DFT results

Compound; Case; Method; Smallest distance between an magnesium atom and any molybdenum atom [Å]; Bader charge on the magnesium solute [e]; Extra boundary-normal displacement of the grains compared with the clean boundary (positive = expansion) [Å]
Mg impurity at the bcc Mo Σ9 (114)[1-10] symmetric tilt GB; substitutional (Mo replaced), solute loading 4.75 atoms per nm²; r2SCAN; 2.76; 1.58; 0.12